First-principles data

4H-silicon carbide [No. 186], C–Sc complex (C_i–Sc_Si), 4H polytype, charge 0, spin 1/2, on the quasi-cubic site of Si, about Cs symmetry, nucleus: Si with 4 C at 1.83 to 1.95 Å, 4.6 Å from the atom with the most spin / r²SCAN on HSE06 geometries (remark: the isotropic part lacks core polarization) / ²⁹Si isotropic hf coupling (Axx + Ayy + Azz)/3 -16.0 MHz / ²⁹Si anisotropic HFCC A_aniso (A∥ = A_iso + 2A_aniso) -1.90 MHz